| crystal | symmetry | case | method | remark | result |
|---|---|---|---|---|---|
| D019 WIr₃ | P6₃/mmc | W-site Mn (MnW), 25% Mn doping | r²SCAN | - | lattice constant a 5.496 Å; lattice constant c 4.395 Å; mean distance from the doped site to its 12 nearest neighbours 2.742 Å; change in volume per atom -0.504 % |
| Rh₄CuAl₃ | Pmmm | Rh-site Co (CoRh) (next to 8 Al and 6 Rh), 1 out of 16 | HSE | - | substitution energy 2.0 eV |
| Ga2AlNP2 | P3m1 | - | N12-SX | - | theoretical gap between filled and empty levels 0.023 eV |
| Na₅Co₂S₄Br | I4mm | neutral Na vacancy (VNa) (14-fold site), supercell size: 36 atoms, reference: pure elements | r²SCAN | - | formation energy 2.6 eV |
| LiNbO2 | P63/mmc | W substituting for Li, 1 in 8 | HSE | - | theoretical widest gap near the Fermi level 0.440 eV; theoretical gap between filled and empty levels 0.000 eV; net spin moment of the cell 1 μB; largest spin moment on one atom 1.095 μB |
| Pd7In3 | C2/m | - | MACE-MPA-0 (machine-learned potential) | - | lowest optical phonon at the zone centre (negative if imaginary) 56.37 cm⁻¹ |
| CaInAs | P4/nmm | (100) facet, 12.5 Å thick layer | r²SCAN | doubtful | work function 3.9 eV |
| WMo₂Si₆ | Fmmm | (001) facet, 13.6 Å thick layer | r2SCAN+SOC | - | surface energy 2.3 J/m2 |